* BaLaSn2N3 (R-3m): r2SCAN meta-GGA magnetization M 0.0 μB per atom